DFT results

- alpha-Al2O3 (R-3c), F on O's site next to a vacancy of O, net spin 1 μB at charge 0 and 0 μB at charge -1: r²SCAN + one-dimensional multiphonon theory with HSE06 coupling (remark: such values missed their lab check badly, and real capture can be far faster) electron-capture cross section of the 0 charge state at room temperature, direct multiphonon process 3.4e-16 cm²
- ordered Hf0.5Zr0.5O2 (Pc, No. 7), Sb dopant on a Hf site (Sb_Hf), net spin 0 μB at charge +1 and 1 μB at charge 0: r²SCAN + one-dimensional multiphonon theory with HSE06 coupling (remark: one charge is never the lowest (negative U); the host also self-traps holes; such values missed their lab check badly, and real capture can be far faster) direct non-radiative multiphonon capture cross-section for holes at room temperature, defect initially in charge state 0 5.5e-22 cm²
- 4H-carborundum (P6_3mc, No. 186), complex formed by a B dopant on a C site and a Mg dopant on a Si site (B_C–Mg_Si), on the quasi-cubic site of C and the quasi-cubic site of Si, net spin 2 μB at charge +1 and 1 μB at charge 0, in a metastable form at charge 0: HISS + one-dimensional multiphonon theory with HSE06 coupling (remark: one charge is never the lowest (negative U); from an extrapolated curve; other routes probably dominate; such values missed their lab check badly, and real capture can be far faster) electron-capture cross section of the +1 charge state at room temperature, direct multiphonon process 5.8e-17 cm²
- m-hafnium dioxide, complex formed by a Ba dopant on a Hf site and an O vacancy (Ba_Hf–V_O), on the O site with 3 Hf neighbours at a mean 2.08 Å, net spin 0 μB at charge -2 and 1 μB at charge -3: HISS + one-dimensional multiphonon theory with HSE06 coupling (remark: such values missed their lab check badly, and real capture can be far faster) electron-capture cross section of the -2 charge state at room temperature, direct multiphonon process 6.4e-20 cm²
- c-elemental silicon, complex formed by an Al substitutional and a Ga substitutional (Al_Si–Ga_Si), net spin 0 μB at charge 0 and 1 μB at charge -1: HSE06 + one-dimensional multiphonon theory (remark: from an extrapolated curve; such values missed their lab check badly, and real capture can be far faster) electron-capture cross section of the 0 charge state at room temperature, direct multiphonon process 8.6e-17 cm², electron-capture cross section of the 0 charge state at 150 K, direct multiphonon process 3.1e-17 cm², electron-capture cross section of the 0 charge state at 450 K, direct multiphonon process 1.2e-16 cm², C_n (300 K, direct multiphonon capture, defect charge q = 0 before capture) 1.8e-09 cm³/s, activation energy of the electron capture cross-section near 300 K, charge state 0 0.03 eV
- β-Ga2O3 (C2/m), S on O's site next to a vacancy of Ga, on the Ga site with 4 O neighbours at a mean 1.84 Å and the O site with 3 Ga neighbours at a mean 1.87 Å, net spin 1 μB at charge 0 and 0 μB at charge -1: HISS + one-dimensional multiphonon theory with HSE06 coupling (remark: the same atoms are lower as another defect; such values missed their lab check badly, and real capture can be far faster) electron-capture cross section of the 0 charge state at room temperature, direct multiphonon process 1e-16 cm²
- monoclinic zirconium oxide, C dopant on an O site (C_O), on the O site with 4 Zr neighbours at a mean 2.21 Å, net spin 1 μB at charge -1 and 0 μB at charge -2: HISS + one-dimensional multiphonon theory with HSE06 coupling (remark: one charge is never the lowest (negative U); such values missed their lab check badly, and real capture can be far faster) electron-capture cross section of the -1 charge state at room temperature, direct multiphonon process 6.5e-23 cm²
- wurtzite gallium mononitride, complex formed by an Al dopant on a Ga site and a N vacancy (Al_Ga–V_N), net spin 1 μB at charge +2 and 0 μB at charge +1: r²SCAN + one-dimensional multiphonon theory with HSE06 coupling (remark: one charge is never the lowest (negative U); the pair isn't bound at some charges; one charge would lose its carrier to a band; such values missed their lab check badly, and real capture can be far faster) direct non-radiative multiphonon capture cross-section for holes at room temperature, defect initially in charge state +1 1.8e-23 cm²
- zinc-blende gallium monoarsenide, complex formed by a Ga vacancy and a H interstitial defect (V_Ga–H_i), net spin 1 μB at charge -1 and 0 μB at charge -2: DD-r²SCAN + one-dimensional multiphonon theory with HSE06 coupling (remark: from an extrapolated curve; other routes probably dominate; such values missed their lab check badly, and real capture can be far faster) direct non-radiative multiphonon capture cross-section for holes at room temperature, defect initially in charge state -2 4.4e-18 cm²
- rutile SnO2 (P42/mnm), S on O's site, net spin 1 μB at charge +5 and 0 μB at charge +4: DD-r²SCAN + one-dimensional multiphonon theory with HSE06 coupling (remark: one charge is never the lowest (negative U); the same atoms are lower as another defect; it has rearranged away from the named sites; an unsure charge correction; such values missed their lab check badly, and real capture can be far faster) electron-capture cross section of the +5 charge state at room temperature, direct multiphonon process 3.6e-17 cm²
- monoclinic InGaZnO4 (indium gallium zinc oxide) (P2/m, No. 10), complex formed by a Zn-on-Ga antisite defect and a Ga vacancy (Zn_Ga–V_Ga), with its cations ordered, net spin 2 μB at charge 0 and 1 μB at charge -1: HSE06 + one-dimensional multiphonon theory (remark: the carrier changes its orbital on the way; one vibration describes it poorly; from an extrapolated curve; such values missed their lab check badly, and real capture can be far faster) direct non-radiative multiphonon capture cross-section for holes at room temperature, defect initially in charge state -1 1.6e-14 cm², direct non-radiative multiphonon capture cross-section for holes at 150 K, defect initially in charge state -1 3.1e-14 cm², direct non-radiative multiphonon capture cross-section for holes at 450 K, defect initially in charge state -1 1.1e-14 cm², C_p (300 K, direct multiphonon capture, defect charge q = -1 before capture) 1.3e-07 cm³/s, apparent activation energy E_σ for hole capture at charge -1, from the cross-section near 300 K -0.03 eV
- B4 zinc monoxide, Te dopant on an O site (Te_O), net spin 0 μB at charge +4 and 1 μB at charge +3, in a metastable form at charge +3: HSE06 + one-dimensional multiphonon theory (remark: the same atoms are lower as another defect; a lower electronic state was found; one charge is never the lowest (negative U); an unsure charge correction; one vibration describes it poorly; from an extrapolated curve; other routes probably dominate; such values missed their lab check badly, and real capture can be far faster) electron-capture cross section of the +4 charge state at room temperature, direct multiphonon process 7e-19 cm², electron-capture cross section of the +4 charge state at 150 K, direct multiphonon process 4.2e-19 cm², electron-capture cross section of the +4 charge state at 450 K, direct multiphonon process 1.7e-18 cm², C_n (300 K, direct multiphonon capture, defect charge q = +4 before capture) 1.6e-11 cm³/s, activation energy of the electron capture cross-section near 300 K, charge state +4 0.04 eV